First-principles data

Within rev-vdW-DF2//r2SCAN+rVV10, bis(2,4-dimethylpentadienyl)ruthenium adsorbed on a full inhibitor layer of acetic acid (bound by AcOH + OH* → C2H3O2* + H2O; 0.7 per nm²) on SiOCH model surface of methylated a-SiO₂ (2.8 Si-CH₃/nm², 1.4 OH/nm²) (1.45 nm² cell) (remark: not checked against measurements; one patch of a glass that a learned potential made; the slab may have a lower form) is found to have a molecular ΔE_ads (negative for binding) of -0.57 eV.